Computed values

## rhombohedral LaAlO3 [R-3c], Sc on Al's site, in its lowest form at each charge
DD-r2SCAN results
remark: rough, as the host's stress is far from linear; the supercell may bias an open shell's anisotropy; not checked against measurements
sensitivity of the defect formation energy to biaxial tensile strain in the (001) plane, charge state +1, electron chemical potential at the VBM: -333 meV/%
strain derivative of the defect formation energy for uniaxial stress along [100] (tensile strain positive), charge state +1, EF at the VBM, minimum over defect orientations: -91 meV/%
max ∂E_form/∂ε for [100] uniaxial stress, tension positive, maximum taken over orientations, charge state q = +1, εF = VBM: -62 meV/%

## β-Ga2O3, Ga-site vacancy complexed with substitutional Zr on the Ga site, most stable configuration of each charge state
DD-r2SCAN results
remark: the supercell may bias an open shell's anisotropy; not checked against measurements
slope of the defect formation energy versus biaxial strain in the (001) plane (tensile positive) for charge state 0: -50 meV/%
slope of defect formation energy vs. axial tensile strain, uniaxial stress in the [100] direction, q = 0: -41 meV/%

## corundum (Al2O3), substitutional Zr on the Al site complexed with substitutional Zr on the Al site, most stable configuration of each charge state
DD-r2SCAN results
remark: the supercell may bias an open shell's anisotropy; not checked against measurements
sensitivity of the defect formation energy to biaxial tensile strain in the (001) plane, charge state +1, electron chemical potential at the VBM: -634 meV/%
dE_f/dε (uniaxial stress ∥ [100], tensile ε > 0, q = +1, EF = E_VBM): -224 meV/%

## alpha-quartz SiO2 [P3221, No. 154], substitutional Mg on the Si site complexed with substitutional F on the O site, most stable configuration of each charge state
HSEsol results
remark: the supercell may bias an open shell's anisotropy; not checked against measurements
slope of the defect formation energy versus biaxial strain in the (001) plane (tensile positive) for charge state 0: -51 meV/%
strain derivative of the defect formation energy for uniaxial stress along [100] (tensile strain positive), charge state 0, minimum over defect orientations: -32 meV/%
dE_f/dε for uniaxial stress ∥ [100] (ε > 0 in tension, q = 0, max. over orientations): -5 meV/%

## monoclinic HfO2 [P21/c, No. 14], Cu at an interstitial site complexed with substitutional Sr on the Hf site, most stable configuration of each charge state
DD-r2SCAN results
remark: the supercell may bias an open shell's anisotropy; not checked against measurements
slope of the defect formation energy versus biaxial strain in the (001) plane (tensile positive) for charge state 0: -383 meV/%
slope of defect formation energy vs. axial tensile strain, uniaxial stress in the [100] direction, q = 0: -206 meV/%

## hexagonal La2O3 [P-3m1, No. 164], La-site vacancy complexed with substitutional Hf on the La site, most stable configuration of each charge state
HSE06 results
remark: the supercell may bias an open shell's anisotropy; not checked against measurements
sensitivity of the defect formation energy to biaxial tensile strain in the (001) plane, charge state -3, electron chemical potential at the VBM: -148 meV/%
strain derivative of the defect formation energy for uniaxial stress along [100] (tensile strain positive), charge state -3, EF at the VBM, minimum over defect orientations: -48 meV/%
max ∂E_form/∂ε for [100] uniaxial stress, tension positive, maximum taken over orientations, charge state q = -3, εF = VBM: -12 meV/%

## sinoite (Si2N2O), N antisite on the O site complexed with substitutional B on the Si site, most stable configuration of each charge state
HSE06 results
remark: the supercell may bias an open shell's anisotropy; not checked against measurements
sensitivity of the defect formation energy to biaxial tensile strain in the (001) plane, charge state -1, electron chemical potential at the VBM: 43 meV/%
dE_f/dε (uniaxial stress ∥ [100], tensile ε > 0, q = -1, EF = E_VBM): -5 meV/%

## baddeleyite (ZrO2), substitutional Si on the Zr site complexed with substitutional Nb on the Zr site, most stable configuration of each charge state
DD-r2SCAN results
remark: the supercell may bias an open shell's anisotropy; not checked against measurements
sensitivity of the defect formation energy to biaxial tensile strain in the (001) plane, charge state -1, electron chemical potential at the VBM: 67 meV/%
dE_f/dε (uniaxial stress ∥ [100], tensile ε > 0, q = -1, EF = E_VBM): -93 meV/%

## bixbyite In2O3 [Ia-3, No. 206], substitutional N on the O site complexed with substitutional Mg on the In site, most stable configuration of each charge state
HSE06 results
remark: the pair may not be bound; the supercell may bias an open shell's anisotropy; not checked against measurements
minimum dE_f/dε over defect orientations for biaxial tensile strain in the (001) plane, q = -1, EF at the VBM: -3 meV/%
maximum dE_f/dε over defect orientations for biaxial tensile strain in the (001) plane, q = -1, EF at the VBM: 15 meV/%
strain derivative of the defect formation energy for uniaxial stress along [110] (tensile strain positive), charge state -1, EF at the VBM, minimum over defect orientations: -6 meV/%
max ∂E_form/∂ε for [110] uniaxial stress, tension positive, maximum taken over orientations, charge state q = -1, εF = VBM: 8 meV/%

## rock-salt MgO, substitutional Na on the Mg site complexed with substitutional Na on the Mg site, most stable configuration of each charge state
DD-r2SCAN results
remark: the supercell may bias an open shell's anisotropy; not checked against measurements
min. slope of formation energy vs. (001) biaxial tensile strain across orientational variants of the defect, charge 0: -193 meV/%
largest (most positive or least negative) strain derivative of the formation energy among defect orientations, (001) biaxial tension, q = 0: -158 meV/%
strain derivative of the defect formation energy for uniaxial stress along [110] (tensile strain positive), charge state 0, minimum over defect orientations: -118 meV/%
dE_f/dε for uniaxial stress ∥ [110] (ε > 0 in tension, q = 0, max. over orientations): -30 meV/%

## argutite (GeO2), substitutional Si on the Ge site complexed with substitutional Al on the Ge site, most stable configuration of each charge state
HSEsol results
remark: the supercell may bias an open shell's anisotropy; not checked against measurements
slope of the defect formation energy versus biaxial strain in the (001) plane (tensile positive) for charge state 0: 53 meV/%
slope of defect formation energy vs. axial tensile strain, uniaxial stress in the [100] direction, q = 0: 14 meV/%

## ordered Hf0.5Zr0.5O2 [Pc, No. 7], substitutional F on the O site complexed with substitutional Al on the Zr site, ordered phase of the alloy, minimum-energy defect configuration at each q
HSE06 results
remark: the supercell may bias an open shell's anisotropy; not checked against measurements
sensitivity of the defect formation energy to biaxial tensile strain in the (001) plane, charge state -1, electron chemical potential at the VBM: 17 meV/%
dE_f/dε (uniaxial stress ∥ [100], tensile ε > 0, q = -1, EF = E_VBM): 7 meV/%